Computed values

- Hf1 O6 Si2 (C2), +0.8% (001) biaxial strain: PBE conduction-band effective mass 0.56 mₑ
- sodium lithium bismuth fluoride (NaLiBi2F12) (R-3m): PBE conduction-band effective mass 1.07 mₑ